First-principles data

When La3Ga (Pm-3m) (r2SCAN structure) is calculated with HSE06 + Boltzmann transport with a constant mean free path (remark: not checked against measurements; the lattice has imaginary phonons at 295 K in one or more functionals), the orbital MR (B ⊥ I, Bλ = 100 T nm, three-axis average) is 1.7 %, the orbital MR (B ⊥ I, Bλ = 1000 T nm, three-axis average) is 38 %, the relative resistivity change from orbital motion in a longitudinal magnetic field, averaged over three axes at Bℓ = 100 T nm is 1.4 % and the relative resistivity change from orbital motion in a longitudinal magnetic field, averaged over three axes at Bℓ = 1000 T nm is 27 %. When the 24 In atoms in amorphous InGaZnO4 (cooled at 270 K/ps) (defect-free, quenched sample 2) is calculated with LAK on r2SCAN geometries (remark: such values missed their lab check, which had only other elements; a learned potential made the glass), the ¹¹⁵In C_Q magnitude averaged over all sites is 220 MHz, the average magnitude of C_Q(¹¹⁵In) for the 11 In atoms bonded to 5 O is 225 MHz and the average magnitude of C_Q(¹¹⁵In) for the 12 In atoms bonded to 6 O is 212 MHz. We ran RPBE//r2SCAN+rVV10 on the reaction O-H* + (O)2Hf(NEtMe)2* → (O)3Hf(NEtMe)* + HNEtMe (later ligand exchange; following O-H* + Hf(NEtMe)4 → O-Hf(NEtMe)3* + HNEtMe and then O-H* + O-Hf(NEtMe)3* → (O)2Hf(NEtMe)2* + HNEtMe; the grafted Hf is bonded to three O of the surface) on hydroxylated m-HfO2(001), OH_br density = 7.6 nm⁻² (br = bridging) (1.06 nm² cell) (remark: not checked against measurements) and found that its best-site reaction energy, products separated is -1.15 eV. When the first intermediate in the aqueous cleavage of the Si-Si bond of SiH(OH)-SiH2 in the ring SiH(OH)(SiH2)3 (a cluster model of amorphous silicon) by HF (3 further explicit waters, etchant at 1 mol/L, associative path; at this point: adduct) is calculated with ωB97M-V/SMD//B3LYP-D4, the Si-Si Wiberg bond order (bond to the leaving group) is 0.74, the charge of the central Si in Knizia's intrinsic atomic orbital scheme is 0.94 e, the IAO-derived partial atomic charge on the Si being displaced is -0.01 e and the Wiberg bond index (WBI) for the new Si-F bond is 0.39. When the gas-phase ion-pair formation e⁻ + TaF5(OMe2) → TaF4(OMe2)⁺ + F⁻ + e⁻ is calculated with ωB97M-V//ωB97X-D3(BJ) (remark: not checked against measurements), the thermochemical threshold E_th(0 K) is 9.24 eV. When an unsupported 8-cation-layer (011) slab cleaved from ferroelectric o-Hf0.5Zr0.5O2 (Pca21) (polar axis c, Hf and Zr in alternate planes, with 1 H2O taken up on each face and 1 × (H⁺ taken off on the positive face and H⁺ added on the negative face) per 37 Å² cell) is calculated with r2SCAN+rVV10 (remark: not checked against measurements), the surface stress component parallel to the 5.25 Å lattice vector (positive = tensile) is -0.39 N/m, the surface stress τ transverse to the 5.25 Å unit-cell edge (τ > 0 tensile) is 1.84 N/m and the shear surface stress abs(f_12) (axis 1 along the 5.25 Å lattice vector) is 0.26 N/m. We ran GGA-PBEsol on the step edge parallel to [0001] between (10-10) terraces of Ru (#194) (unreconstructed, terrace ending in a close pair of planes, one layer high, from the vicinal (4-1-30) surface with terraces 9.4 Å wide, second lowest-energy edge termination in PBEsol, whose least coordinated atom is Ru with 5 neighbours, mean over the Ru atoms with 8 neighbours within 3.15 Å) and found that its displacement u_⊥ from the bulk lattice site (normal to the vicinal plane, positive outwards) is -0.11 Å, its average change from bulk in the lengths of bonds to neighboring atoms is -1.3 % and its ε_d − E_F (occupied states only) is -2.65 eV. When the reaction AlMe2(OiPr) → AlMe(OiPr)* + Me* (AlMe2(OiPr) = isopropoxodimethylaluminium) at a full inhibitor layer of acetylacetone (enol) (bound by Hacac → C5H7O2* + ½ H2; 2.7 per nm²) on clean copper (111) surface (1.48 nm² cell) is calculated with r2SCAN+rVV10 (remark: not checked against measurements; the inhibitors move aside, over an unknown barrier; the top may be a constrained point on the way into the layer), the saddle-point energy relative to the isolated reactants is -0.23 eV and the shift of the transition-state energy by the inhibitor, inhibited less uninhibited surface, each at its best site is 1.01 eV. When Au_{i} in beta-N4Si3 (charge +1) is calculated with r2SCAN meta-GGA, the average Bader charge of 3 N atoms 2.4 Å from the defect center is -2.20 e, the average Bader charge of 3 Si atoms 2.7 Å from the defect center is 3.07 e, the average Bader charge of 6 N atoms 2.9 Å from the defect center is -2.29 e and the average Bader charge of 3 Si atoms 3.1 Å from the defect center is 3.08 e. We ran r2SCAN+rVV10//rev-vdW-DF2 on scission of SiFI2* into SiFI* and I* on the (100) face of the δ phase of Ni2Si terminated by Ni (axes b < a < c) (remark: the same calculation in rev-vdW-DF2 missed its lab check; no saddle, as the path falls straight to the products) and found that its barrier along the proposed path, relative to the adsorbed reactant is 0.09 eV. When vacancy-compensated Ba-doped Pca2₁ ZrO2, Ba on 3.12% of cation sites and vacancies on 1.56% of O sites ((111) film at +1% biaxial strain, one quasi-random Zr31BaO63 cell) is calculated with r2SCAN+rVV10, the mass density is 5.960 g cm⁻³ and the effective polar phonon frequency is 291 1/cm. We ran harmonic transition-state theory on rev-vdW-DF2 on the surface reaction MoF6_ads → MoF5_ads + F_ads on Mo(110) with 7.1 × 10¹⁴ cm⁻² of preadsorbed F (1.12 nm² cell) (remark: this method missed its lab check on clean surfaces' barriers; the layer rearranges into a higher form than its reference, and a lower one may exist; an adsorbed state may be short-lived; no saddle, as the path falls straight to the products; further bonds break past the saddle) and found that its log10 k_f(200 °C) in s⁻¹ is 11.0, its log10 k_f(300 °C) in s⁻¹ is 11.0 and its log10 k_f(400 °C) in s⁻¹ is 10.9. We ran r2SCAN meta-GGA on an O atom (bonded to 3 In and 1 Zn at 1.87 to 2.27 Å) in amorphous 4:2:3 indium-gallium-zinc oxide (defect-free, quenched sample 1) (remark: such values missed their lab check; a learned potential made the glass) and found that its ¹⁷O C_Q is 1.33 MHz and its η_Q is 0.14. When aqueous-phase acidic Si–F hydrolysis with H3O⁺ in a SiH(SiH3)2–F cluster representing silicon after halogen etching (3 further explicit waters, etchant at 1 mol/L, associative path) is calculated with r2SCAN-D4/SMD//B3LYP-D4 (remark: this method missed its lab check; the change with temperature is unreliable; probably too high, as the hydronium must stay beside the bond), the base-10 logarithm of the per-bond Eyring rate in s⁻¹ at 80 °C and an etchant concentration of 1 mol L⁻¹ is -1.3 and the base-10 logarithm of the per-bond Eyring rate in s⁻¹ at 160 °C and an etchant concentration of 1 mol L⁻¹ is -0.6. When the gas-phase reaction Hf(CH3)2Cp2 + C6H5OH → Hf(OC6H5)(CH3)Cp2 + CH4 (second reactant: a molecular model of a phenolic hydroxyl; surface modeled: an oxidised carbon mask, or a resist) is calculated with PW6B95-D3(BJ)//ωB97X-D3(BJ) (remark: not checked against measurements), the ΔH_r(T = 298 K) is -187.7 kJ/mol. When zinc blende Al0.67Sc0.33N with Lu on 4.17% of the cation sites (stress-free, one quasi-random Al30Sc16Lu2N48 cell) is calculated with GGA-PBEsol (remark: not checked against measurements), the ΔE vs. wurtzite (B4) is 116.1 meV per formula unit.